Compound & Case & Functional & Remark & Result \\
\hline
H-passivated Si(001)-(2×1) & reaction SnH4(g) + H* → SnH3* + H2(g) (exchange with a surface group; the two bonds swap partners) at a surface Ge atom next to Ge, lateral cell area of 2.36 nm² & ωB97M-V//r²SCAN+rVV10 with a CCSD(T) cluster correction & not checked against measurements & adsorption energy before reaction (negative if bound) -0.31 eV; reaction energy (from the separated reactants to the separated products) -0.68 eV; reaction energy (from the separated reactants to the adsorbed products, before desorption) -0.76 eV; desorption energy of the gaseous product 0.07 eV \\
(101)-oriented α-cristobalite SiO2 with 4.9 single surface silanol groups per square nanometer & etch step (*O)3Si(CF3) + H2O(g) → (*O)2Si(CF3)(OH) + *OH (H2O breaking the Si-O back bond), 1.63 nm² slab model & transition-state theory on r²SCAN+rVV10 & this method missed its lab check on barriers; a higher saddle may lie on the way & log10 of the rate of crossing the barrier in s⁻¹ (from the gas at 1 Torr, per free site, 25 °C) -11.5; log10 of the rate of crossing the barrier in s⁻¹ (from the gas at 1 Torr, per free site, 250 °C) -5.8; log10 of the rate of crossing the barrier in s⁻¹ (from the gas at 1 Torr, per free site, 600 °C) -2.7; log10 of the rate constant of crossing the barrier in s⁻¹ (from the adsorbed state, 25 °C) -9.7; log10 of the rate constant of crossing the barrier in s⁻¹ (from the adsorbed state, 250 °C) -0.3; log10 of the rate constant of crossing the barrier in s⁻¹ (from the adsorbed state, 600 °C) 4.7 \\
InGaZnO4 (amorphous, low density, 5.53 g/cm³) & Ga atom (neighbours O at 1.81, 1.82 and 1.83 Å; nearest metal Ga at 2.64 Å; 2.44 Å from the defect) at an O vacancy holding one H (charge 0; as H on metal; the missing O was bonded to 1 In and 2 Ga; nearest metals Ga at 1.6 Å, In at 2.1 Å, Ga at 2.4 Å, In at 3.5 Å and Zn at 3.5 Å) & HSE06 on r²SCAN geometries & not checked against measurements; a learned potential made the glass; this method's Ga and In couplings were 30 to 70% too small in two measured radicals; the isotropic part lacks core polarization; this form is never the stable one in HSE06 & isotropic ⁶⁹Ga hyperfine coupling 414 MHz; principal ⁶⁹Ga hyperfine value (smallest in size) 363 MHz; principal ⁶⁹Ga hyperfine value (middle in size) 368 MHz; principal ⁶⁹Ga hyperfine value (largest in size) 511 MHz \\
Y-doped wurtzite AlN with Y on 16.7% of cation sites, filling adjacent (0001) planes one after another & variable-cell relaxation to zero stress, Al40Y8N48 supercell & r²SCAN+rVV10 & - & effective coordination number of Al 4.0; mean bond length of Al 1.915 Å; effective coordination number of Y 3.9; mean bond length of Y 2.148 Å; effective coordination number of N 3.8; mean bond length of N 1.934 Å \\
aqueous conversion of [HfF(OH)2(H2O)4]⁺ (pentagonal bipyramidal, singlet) to [HfF(OH)2(H2O)3]⁺ (octahedral, singlet) & equation balanced using liquid H2O & PBE0-D3(BJ)/SMD//B3LYP-D4 with no outer waters & not checked against measurements & standard Gibbs energy change at 25 °C -17.3 kJ/mol \\
the gas-phase dissociative electron attachment e⁻ + BHF2 → BF2 + H⁻ & - & CCSD(T)//ωB97X-D3(BJ) & not checked against measurements & thermochemical threshold energy at 0 K 3.92 eV \\
bare TiN(100) slab & (cyclopentadienyl)trimethoxohafnium adsorbed, lateral cell area 1.16 nm², under 10 Pa of gas & transition-state theory on rev-vdW-DF2//r²SCAN+rVV10 & not checked against measurements; crowded by its periodic images & log10 of the equilibrium fractional coverage by the intact molecule, ignoring reactions (250 °C) 0.0 \\
SiH2(NHtBu)2 adsorbed on Ru(0001), with a full layer of H in fcc hollows & coverage 0.63 per nm², reacted: SiC8H23N2 (with H from the surface, on Ru) & r²SCAN+rVV10 & not checked against measurements; other products may be lower & reactive adsorption energy from the gas (negative if exothermic) -1.21 eV \\